Calculated properties

| Formula | Space group | System | Theory | Remark | Result |
|---|---|---|---|---|---|
| Sb-substituted diamond (Fd-3m, Sb/(Sb+C) = 0.781%, Sb content 1.4×10²¹ cm⁻³) | - | neutral dopants arranged periodically, fixed undoped r2SCAN cell, without spin-orbit interaction | r²SCAN | not checked against measurements | number of delocalised electrons contributed per dopant 1 |
| missing sulfur atom with 2 added fluorine atoms near the monolayer-WS2/amorphous-HfO2 interface | - | located in the single layer of WS2, 1.5 Å off interface #1 | HSE06+D3(BJ) | one site in one model | spin-only total magnetic moment of the supercell, charge state -3 1 Bohr magnetons; largest atomic Hirshfeld spin population, on W, charge state -3 0.23 Bohr magnetons |
| the gas-phase protolysis SiH2(CH3)(N(CH3)2) + H2 → SiH3N(CH3)2 + CH4 | - | - | r²SCAN-D4//ωB97X-D3(BJ) | the same calculation in ωB97M-V missed its lab check on activation energies | ΔH‡ (298 K, singlet path, vs. separated reactants) 252.5 kJ/mol |
| amorphous In-Zn-O with In:Zn = 2:1 | - | O atom (bonded to 3 In and 1 Zn; 2.91 Å from the defect) at interstitial H (charge +1; as a hydroxyl; nearest metals In at 2.6 Å, In at 2.6 Å, In at 2.9 Å, In at 3.4 Å and In at 3.5 Å) | LAK on r²SCAN geometries | such values missed their lab check; a learned potential made the glass | nuclear quadrupole coupling constant C_Q of ¹⁷O 2.84 MHz |
| rhodium | Fm-3m | (111) cleavage through a layer of substitutional Ti on Rh sites, Ti coverage 4.0 atoms nm⁻² or 1 per 4 primitive 1×1 cells, no net cell charge, cleavage through a 2.19 Å interlayer gap | r²SCAN | this method missed its lab check; r2SCAN probably overstates the clean faces' magnetism | E_seg per Ti atom (bulk → relaxed cleavage surface, negative values weaken cohesion) 0.35 eV; relative change in relaxed work of separation with respect to the pure crystal 4.9 % |
| Al on Zn's site with added H near the interface of amorphous Al2O3 on ZnO(11-20) | - | 2.3 Å from interface 1 on the ZnO side | r²SCAN | one site in one model; not checked against measurements | hydrogen binding energy relative to the interstitial 5.5 Å inside ZnO, with the Fermi level at the valence band maximum of ZnO (positive if bound) 0.41 eV; energy gained by moving H from an interstitial site 5.5 Å into ZnO to the bound site, EF at the gap centre of ZnO 0.41 eV; E_bind(H) w.r.t. H_i 5.5 Å into ZnO, positive if bound, EF at CBM(ZnO) 0.41 eV |
| wurtzite aluminum nitride | - | defect pair of a calcium-for-aluminum substitution and a sulfur-for-nitrogen substitution, charge +1, spin 1/2, about Cs symmetry, nucleus: N with 3 Al at 1.89 to 1.97 Å and 1 Ca at 2.18 Å, with the most spin | HSE | - | integrated p spin density inside the atomic PAW sphere 0.489 electrons |
| Ru | Fm-3m | under a constant hydrostatic pressure of 8 GPa, in tension along [111], other stresses relaxed, stress and strain counted from the hydrostatic state | r²SCAN | past the first instability in r2SCAN | lateral strain in the [1-10] direction at 5% elongation -0.8 %; lateral strain in the [1-10] direction at 7.5% elongation -1.2 %; lateral strain in the [1-10] direction at 10% elongation -1.5 %; lateral strain in the [1-10] direction at 12.5% elongation -1.8 %; lateral strain in the [1-10] direction at 15% elongation -2.1 %; lateral strain in the [1-10] direction at 17.5% elongation -2.5 % |
| gas-phase dissociative ionization e⁻ + Se(SMe)2 → Se(SMe) + SMe⁺ (rearranged) + 2 e⁻ | - | - | r²SCAN-D4//ωB97X-D3(BJ) | not checked against measurements | thermodynamic threshold energy at 0 K 10.00 eV |
| clean Nb(110) single-crystal surface | - | ordered monolayer of the carboxylic acid C19H38O2 (R-COOH → RCOO* + ½ H2, R = octadecyl), 5.21 × 10¹⁴ molecules/cm², 2 per cell | r²SCAN+rVV10 on rev-vdW-DF2 geometries | not checked against measurements; a carboxylate has bent over, and binds through its carbon too | per-molecule reaction energy ΔEr (from the uncoated surface and gaseous reactant, ΔEr < 0 favorable) -4.71 eV |
| wurtzite gallium nitride | - | defect pair of a zinc-for-gallium substitution and a nitrogen-site vacancy, spin magnetic moments of 1 and 0 μB in charge states +1 and 0, respectively | HISS + one-dimensional multiphonon theory with HSE06 coupling | one charge is never the lowest (negative U); such values missed their lab check badly, and real capture can be far faster | direct multiphonon-emission cross section for valence-band hole capture at 300 K, q = 0 4.7e-16 cm² |
| H-passivated Ge(111) surface with one H per top-layer Ge | - | ordered monolayer of the alkene C14H28 (Ge-H* + R-CH=CH2 → Ge-CH2CH2R*, R = dodecyl), 3.61 × 10¹⁴ molecules/cm², 1 per cell | r²SCAN+rVV10 on rev-vdW-DF2 geometries | this kind of calculation missed its lab check; such changes were mostly too negative | work function shift ΔΦ on coating (vacuum-level step, excluding band bending) -0.72 eV |